DFT results

We ran LDA on the (001) surface of RhCo (P2/m) (6.3 Å film) and found that its WF is 5.18 eV.

We ran LDA on the (100) surface plane of MgLaGa₂Al (I-4m2, #119) (d_slab = 6.5 Å) and found that its WF is 4.20 eV.

When the (100) surface plane of TiMoN (P4/nmm, #129) (d_slab = 7.6 Å) is calculated with LDA, the WF is 3.84 eV.

We ran LDA on the neutral chlorine vacancy in a sheet of AgBrCl (36 atoms per supercell) (remark: doubtful) and found that its WF is 6.55 eV.

We ran PBEsol on the (010) surface plane of CoFe₂Se₄ (C2/m, #12) (d_slab = 3.5 Å) (remark: doubtful) and found that its WF is 4.83 eV.

When the (100) surface plane of LaCu₃P₂ (C2/m, #12) (d_slab = 6.6 Å) is calculated with r²SCAN, the WF is 3.05 eV.

When a (101) surface slab of Sc₅Cu₄Al (approximately 13 Å thick, {510} in cubic notation) is calculated with PBEsol, the WF is 3.66 eV.

We ran r2SCAN+rVV10 on the (11-20) surface plane of NiPtBi₂ (P-3m1, #164) (d_slab = 8.5 Å) and found that its WF is 4.42 eV.

When the (100) surface plane of SrRuIrSi₂ (I-4m2, #119) (d_slab = 6.2 Å) is calculated with LDA, the WF is 4.14 eV.

We ran HISS on the (100) surface plane of MnCo₅Ga₂ (I4/mmm, #139) (d_slab = 4.0 Å) (remark: doubtful) and found that its WF is 4.24 eV.

We ran r²SCAN on the (001) surface plane of Ta₂WMo₈ (C2/m, #12) (d_slab = 6.8 Å) and found that its WF is 3.70 eV.

We ran SG4 on the (110) surface plane of HfTaC₂ (P4/nmm, #129) (d_slab = 11.3 Å) and found that its WF is 3.41 eV.

We ran LDA on a (101) surface slab of Nb₂Co (thickness ~10 Å, Fe replacing the outermost Co atoms) and found that its WF is 4.43 eV.

We ran PBEsol on the (001) surface plane of Tl₂HgSiTe₄ (I-42m, #121) (d_slab = 17.5 Å) and found that its WF is 5.09 eV.

We ran HISS+SOC on a (11-20) surface slab of Sr₂LaTe₃ (~9 Å slab cut parallel to {110} of the cubic parent structure, with Ba occupying the outermost Sr sites) (remark: doubtful: this k-mesh is coarse for a metal) and found that its WF is 2.51 eV.

We ran PBEsol on the (10-10) surface of Ca3CuIn3Si2 (P-62m) (6.2 Å film) and found that its WF is 3.50 eV.

When a free-standing 2D crystal of Nb₃VTe₈ (R-3m, #166) (3-layer) is calculated with r2SCAN+D3(BJ) (remark: not the ground state; doubtful), the WF is 4.80 eV.

When the (001) surface plane of ScPtIn₂ (Cmcm, #63) (d_slab = 7.6 Å) is calculated with PBEsol, the WF is 3.97 eV.

When a (110) surface slab of WIr (thickness ~8 Å, Pt replacing the outermost Ir atoms) is calculated with r²SCAN, the WF is 4.62 eV.

We ran HSE12s+SOC on a (100) film of ZrMo4 (about 7 Å thick ({210} on the underlying cubic axes), with Cr for the outermost Mo) and found that its WF is 4.29 eV.

We ran r2SCAN+rVV10 on the (110) surface plane of Co₃CuAl₂ (P4mm, #99) (d_slab = 3.9 Å) and found that its WF is 4.55 eV.

We ran HSE06 on the (010) surface of LaAu3Ge (Cm) (13.0 Å film) and found that its WF is 4.05 eV.

We ran r²SCAN on the (010) surface plane of LaN₂ (C2/c, #15) (d_slab = 6.1 Å) and found that its WF is 2.24 eV.

When the (100) surface plane of TiW₂NbO₈ (Cmmm, #65) (d_slab = 10.1 Å) is calculated with MS1, the WF is 4.05 eV.

We ran r²SCAN on the (001) surface plane of CrAg₈ (I4/mmm, #139) (d_slab = 8.1 Å) and found that its WF is 4.09 eV.

When the (10-11) surface plane of Pd₄Ag (R-3m, #166) (d_slab = 7.1 Å) is calculated with r²SCAN, the WF is 4.84 eV.

When the (100) surface plane of TaPd₈ (I4/mmm, #139) (d_slab = 8.2 Å) is calculated with v2-sregTM, the WF is 4.78 eV.

We ran r²SCAN on the (110) surface plane of Rh₄Pt₅Zn (P4/mmm, #123) (d_slab = 3.9 Å) and found that its WF is 5.47 eV.

We ran r²SCAN on the (001) surface of Pt6Ni5P (Immm) (11.5 Å film) and found that its WF is 5.23 eV.

When the (100) surface plane of Y₃Pd₂ (P4/mbm, #127) (d_slab = 11.5 Å) is calculated with HSE06, the WF is 3.24 eV.

We ran LDA on the (100) surface plane of BaYb₂NiO₅ (Immm, #71) (d_slab = 5.5 Å) and found that its WF is 3.98 eV.

We ran rMGGAC on the (11-20) surface of FrCrSe2 (R3m) (3.9 Å film) (remark: doubtful) and found that its WF is 3.38 eV.